Calculated properties

Task: estimate the hybrid DFT (HSE06) result for rhombohedral Sr2CuO2Br (R-3m, No. 166).
Answer: calculated minimum direct band gap 4.159 eV

Task: estimate the DFT (r2SCAN) result for cubic rubidium magnesium trichloride (biaxial ε_∥ = +1%, (110) plane).
Answer: ε(0) 9.0

Task: estimate the DFT (r2SCAN) result for cubic CuAlC4N4 (P-43m, No. 215).
Answer: formation energy per atom 0.14 eV atom⁻¹

Task: estimate the DFT (PBEsol) result for Li3VS2Se2 (Cmm2).
Answer: G_Hill 5.21 GPa, VRH Young's modulus 13.55 GPa, polycrystalline Poisson's ratio ν (Hill average) 0.302, longitudinal wave speed c_L in a polycrystal 2.842 km s⁻¹, aggregate shear-wave velocity V_S 1.514 km s⁻¹ and Debye temperature from elastic constants 168.2 K

Q: What does DFT-LDA give for tetragonal BeInAlS4 (I-4, No. 82)?
A: The formation energy per atom is -0.99 eV atom⁻¹.

Q: What does vdW-DF-cx give for hexagonal Ba2AuCuP2 (P-6m2, No. 187)?
A: The formation energy per atom is -0.87 eV atom⁻¹.

Q: What does r2SCAN+SOC give for cubic CuZn3Te4 (P-43m, No. 215)?
A: The DOS within ~0.2 eV of E_F is 0.487 states/eV per atom.

Task: estimate the HSE06+BSE result for rhombohedral SrAlGaB2O7 (R3, No. 146).
Answer: exciton binding energy (lowest direct state) 1.355 eV, optical gap (lowest bright exciton) 4.781 eV and refractive index n at 589 nm with electron-hole interaction 1.658

Task: estimate the DD-r2SCANH result for trigonal CsPbInCl6 (P312, No. 149).
Answer: calculated electronic band gap 6.45 eV

Task: estimate the PET-OMat-S (machine-learned potential) result for tetragonal Sc4Ta4Sn3Ge (I4mm, No. 107).
Answer: formation energy per atom -0.42 eV atom⁻¹

Task: estimate the MACE-MPA-0 (machine-learned potential) result for orthorhombic Ca2RhPdGa (Imm2, No. 44).
Answer: formation energy per atom -0.72 eV atom⁻¹

Task: estimate the hybrid DFT (HSE06) result for tetragonal VTa2Mo (P4/mmm, No. 123).
Answer: DOS within ~0.2 eV of E_F 1.004 states/eV per atom and avg. Fermi velocity v_F 5.341 10⁵ m/s

Q: What does DFT (r2SCAN) give for TaNi2B2 (I4/mmm) (on the lattice of HfNi2B2)?
A: The mean distance to the closest neighbouring atom is 2.074 Å and the ⟨d_NN⟩ (Ta site, 16-fold coordination) is 2.664 Å.

Task: estimate the SevenNet-l3i5 (machine-learned potential) result for monoclinic barium orthothiosilicate (Ba2SiS4) (P21/m, No. 11) (same cell size and shape as Sr2SiS4) (remark: without LO-TO splitting).
Answer: highest Γ-point phonon frequency 522 cm^-1

Q: What does hybrid DFT (HSE06) give for tetragonal Ta2W2Al (I4/mmm, No. 139)?
A: The formation energy per atom is -0.08 eV atom⁻¹.

Q: What does RS-DDH give for AlPSiSe (P3m1)?
A: The calculated minimum direct band gap is 2.610 eV.